Within DFT (r2SCAN), Li2RaBaH6 in Fm-3m is found to have an acceptor ionisation energy in the hydrogen-like model of 41.24 meV, an effective acceptor Bohr radius a$_A$ of 12.4 Å, a shallow-donor binding energy in the hydrogenic effective-mass approximation of 31.50 meV, an orbit radius of a donor electron in the hydrogenic model of 16.3 Å and an ε$_{static}$ (point-charge screening) of 13.9.
Within r2SCAN+rVV10, cubic ordered Cs$_{0.75}$K$_{0.25}$H in I$\bar{4}$3m, No. 217 is found to have an acceptor ionisation energy in the hydrogen-like model of 134.31 meV, an effective acceptor Bohr radius a$_A$ of 4.7 Å, a shallow-donor binding energy in the hydrogenic effective-mass approximation of 175.22 meV, an orbit radius of a donor electron in the hydrogenic model of 3.7 Å and an ε$_{static}$ (point-charge screening) of 12.0.